DFT results

Si(110), with one H on each top Si atom versus amorphous HfO2 with 6.7 OH per nm², initial uptake of MoO2Cl2 after the inhibitor (dimethylamino)trimethylsilane (100 Pa; a full layer wherever it stays), precursor at 10 Pa | transition-state theory on r2SCAN+rVV10 (no better than guessing on published processes) (remark: this method missed its lab check on sticking probabilities; first steps on ideal surfaces, not a film's selectivity; one patch of a glass that a learned potential made; this approach missed its lab check on selectivity) | log10 of the uptake rate on H-terminated Si(110) over that on HfO2 (250 °C) -8.6